Pd2AuAgSn4 [P-3m1], +0.5% uniaxial strain along [0001] by OFR2 → electronic DOS in a window of about ±0.2 eV centered on the Fermi energy 0.366 states/eV per atom, strain energy -0.039 meV/atom, σ_uniaxial (tensile > 0) 0.435 GPa
Fe₅Mn₃ [I4/mmm] by LDA → electronic DOS in a window of about ±0.2 eV centered on the Fermi energy 1.304 states/eV per atom, spin polarization ratio near the Fermi energy 49.05 %, maximum local spin moment 1.973 μ_B
ordered Mg₀.₂₅Zn₀.₇₅Ni [P4/mmm], on the lattice of MgPd4Zn3 by HSE06 → electronic DOS in a window of about ±0.2 eV centered on the Fermi energy 0.239 states/eV per atom, polycrystalline shear modulus in the Voigt-Reuss-Hill approximation 38.34 GPa, isotropic Young's modulus in the Voigt–Reuss–Hill (VRH) scheme 92.27 GPa, elastic tensor component C11 99.00 GPa, elastic tensor component C12 20.15 GPa, elastic tensor component C13 36.93 GPa
Fe₄Co₂PdNi [P4mm] by r²SCAN → electronic DOS in a window of about ±0.2 eV centered on the Fermi energy 0.614 states/eV per atom, spin polarization ratio near the Fermi energy -60.27 %, maximum local spin moment 3.116 μ_B
HfTa₃V₄ [P4/mmm] by BLYP → electronic DOS in a window of about ±0.2 eV centered on the Fermi energy 1.856 states/eV per atom
Mg₂PtAl [P6₃/mmc] by OFR2 → electronic DOS in a window of about ±0.2 eV centered on the Fermi energy 0.281 states/eV per atom
ordered Sn₂CTe₀.₅Se₀.₅ [P6̄m2] by PBEsol+D3(BJ) → electronic DOS in a window of about ±0.2 eV centered on the Fermi energy 0.386 states/eV per atom
SrCaAs4 [C2/m] by AM05 → electronic DOS in a window of about ±0.2 eV centered on the Fermi energy 0.399 states/eV per atom
Ti₃GaC [Pm3̄m], -1.5% biaxial strain in the (001) plane by HSEsol+SOC → electronic DOS in a window of about ±0.2 eV centered on the Fermi energy 0.425 states/eV per atom, strain energy 8.698 meV/atom, ⟨σ_∥⟩ (tension positive) -6.965 GPa
Lu₃ZrAs₄ [Cmmm] by PBEsol+SOC → electronic DOS in a window of about ±0.2 eV centered on the Fermi energy 0.246 states/eV per atom
Hf5Fe [C2/m], +1% uniaxial strain along [001] by r²SCAN → electronic DOS in a window of about ±0.2 eV centered on the Fermi energy 0.965 states/eV per atom
rock-salt GaTe [Fm-3m], +1% uniaxial strain along [110], other dimensions held by LDA → electronic DOS in a window of about ±0.2 eV centered on the Fermi energy 0.385 states/eV per atom, average band velocity magnitude at E_F 11.81 10⁵ m/s, strain energy 0.631 meV/atom, σ_uniaxial (tensile > 0) 0.846 GPa
TaS₂, isolated sheet, +2.4% uniaxial strain in its plane, at right angles to a shortest lattice vector, other dimensions held by LDA → electronic DOS in a window of about ±0.2 eV centered on the Fermi energy 0.829 states/eV per atom
RhPt₃ [Pm3̄m], +1.2% biaxial strain in the (001) plane by LAK → electronic DOS in a window of about ±0.2 eV centered on the Fermi energy 1.839 states/eV per atom, average band velocity magnitude at E_F 3.280 10⁵ m/s, strain energy 2.966 meV/atom, ⟨σ_∥⟩ (tension positive) 2.510 GPa
Ti7Te [Fm-3m] by BEEF-vdW → electronic DOS in a window of about ±0.2 eV centered on the Fermi energy 1.410 states/eV per atom
HfZrB4 [P6/mmm], -2% biaxial strain in the (10-10) plane by HISS → electronic DOS in a window of about ±0.2 eV centered on the Fermi energy 0.084 states/eV per atom, strain energy 17.71 meV/atom, ⟨σ_∥⟩ (tension positive) -14.77 GPa
FeNi5 [P4/mmm] by LDA → electronic DOS in a window of about ±0.2 eV centered on the Fermi energy 1.371 states/eV per atom, spin polarization ratio near the Fermi energy -66.60 %, maximum local spin moment 2.375 μ_B
NbPt₃ [I4/mmm], +2.4% biaxial strain in the (001) plane, other dimensions held by AM05 (remark: doubtful: the average over energy may be far from the value at the Fermi level itself, and can even change the other way) → electronic DOS in a window of about ±0.2 eV centered on the Fermi energy 0.534 states/eV per atom
Pt6InSb [P4/mmm] by PBEsol → electronic DOS in a window of about ±0.2 eV centered on the Fermi energy 0.366 states/eV per atom
Y₄LuP₅ [I4/m], +2% biaxial strain in the (001) plane by r²SCAN → electronic DOS in a window of about ±0.2 eV centered on the Fermi energy 0.066 states/eV per atom, strain energy 11.88 meV/atom, ⟨σ_∥⟩ (tension positive) 4.117 GPa
RuCo2NiPtAl5 [Amm2] by r²SCAN → electronic DOS in a window of about ±0.2 eV centered on the Fermi energy 0.420 states/eV per atom
PdTe5 [C2/m], +2% biaxial strain in the (001) plane by r²SCAN → electronic DOS in a window of about ±0.2 eV centered on the Fermi energy 0.126 states/eV per atom, strain energy 3.640 meV/atom, ⟨σ_∥⟩ (tension positive) 0.989 GPa
1T-NbTe₂ [P3̄m1], -0.8% uniaxial strain along [11-20] by HISS → electronic DOS in a window of about ±0.2 eV centered on the Fermi energy 0.477 states/eV per atom, average band velocity magnitude at E_F 6.026 10⁵ m/s
Ca2CuGe2 [C2/m], -1% uniaxial strain along [100] by PBEsol → electronic DOS in a window of about ±0.2 eV centered on the Fermi energy 0.320 states/eV per atom, strain energy 0.756 meV/atom, σ_uniaxial (tensile > 0) -1.002 GPa